First-principles data

Formula	Symmetry	System	Functional	Total magnetic moment change ΔM upon vacancy formation [μB]
orthorhombic vanadia	Pmmn	neutral vanadium vacancy (Vac_V)	r2SCAN+U	1